Computed values

Crystal; Space group; Theory; Unit-cell parameter a [Å]; Lattice constant b [Å]; c-axis lattice parameter [Å]; Density [g/cm³]; Nearest-neighbor distance averaged over all atoms [Å]; Lattice angle β of the conventional cell [deg]
WMoSi₄ (tungsten molybdenum silicide); P2₁/m; PBE; 4.547; 4.561; 7.889; 7.960; 2.605; 90.17